{"compound": "unfunctionalized AlN(10-10)", "system": "ordered monolayer of the carboxylic acid C3H6O2 (R-COOH → RCOO* + H*, R = ethyl, H* on a surface anion)", "method": "optB88-vdW on rev-vdW-DF2 geometries", "remark": "this kind of calculation missed its lab check", "energetically most favorable coverage on a per-molecule basis (out of 2.59, 3.24 and 4.32) [molecules/nm²]": 3.24}
{"compound": "the reaction Sc(MeCp)3* → Sc(cyclo[C(CH2)CHCHCHCH])(MeCp)2* + H* on Sc/Si-terminated ScSi(010) (axes c < a < b)", "method": "rev-vdW-DF2", "carbon-hydrogen distance in the activated complex (bond being broken) [Å]": 1.64, "TS imaginary mode frequency with a frozen slab (absolute value) [cm^-1]": 1077, "q_Bader(ads) at the TS [e]": -1.28, "zero-point energy contribution to the forward activation barrier [eV]": -0.18}
{"compound": "La2O3(0001) (hexagonal phase, clean surface)", "system": "C atom (in C5H7O2; bonded to O and 2 C; one of 2 alike) of reacted acetylacetone (enol) (split into C5H7O2 (on La) and H (on O)), coverage 0.83 × 10¹⁴ cm⁻²", "method": "r2SCAN on r2SCAN+rVV10 geometries", "remark": "other products may be lower", "C Bader charge (ground state) [e]": 0.78}
{"compound": "Ca,Nb-codoped polar orthorhombic ZrO2 (Pca2₁) with 3.12% Ca and 6.25% Nb on the cation sites", "system": "unstressed, one Zr29Nb2CaO64 SQS, uniform polarization inversion, polar → tetragonal → reversed polar", "method": "r2SCAN meta-GGA", "remark": "not checked against measurements", "energy barrier to polarisation reversal, ΔEb [meV per formula unit]": 34.2, "end-point energy difference of the switching path (final minus initial) at fixed dopant arrangement [meV per formula unit]": -3.3, "ferroelectric polarization Ps along c, half of the total reversal 2P_s [μC/cm2]": 51.6}
{"compound": "AlH(CH3)2 adsorbed on (111)-oriented Al3Sc with Al/Sc termination after predeposition of 10.3 Sc atoms/nm²", "system": "surface cell area 1.16 nm²", "method": "r2SCAN+rVV10//rev-vdW-DF2", "remark": "the same calculation in rev-vdW-DF2 missed its lab check on clean surfaces; the program warned about an electronic state; it may split as it lands", "adsorbate binding energy (negative = attractive) [eV]": -2.95}
{"compound": "pristine CoSi2(111) terminated by a complete Si–Co–Si triple layer", "system": "surface Co atom (bonded to 7 Si, and to I of the adsorbate; 0.5 Å below the adsorbate-free surface's top heavy atom; one of 3 alike) beside reacted SiI4 (split into I2Si (on Co and Si) and 2 × I (on Co and Si)), coverage 0.91 × 10¹⁴ cm⁻²", "method": "RPBE ΔSCF on r2SCAN+rVV10 geometries", "remark": "its lab check passed, but had no case like this; other products may be lower", "Co 2p3/2 core-level shift with respect to the substrate line [eV]": -0.13}
{"compound": "the gas-phase protolysis Ta(CH3O)5 + HCOOH → Ta(CH3O)4(HCOO) + CH3OH", "method": "r2SCAN-D4//ωB97X-D3(BJ)", "remark": "the same calculation in ωB97M-V missed its lab check on transition metals' reaction enthalpies", "ΔH_rxn at 298 K [kJ mol⁻¹]": -49.2}
{"compound": "gaseous AsO2(OH)", "system": "name: hydroxodioxoarsenic", "method": "binary-encounter-Bethe (BEB) theory on Hartree-Fock orbitals with an ωB97M-V threshold", "remark": "this method missed its lab check", "maximum total electron-impact ionization cross section [Å²]": 6.87}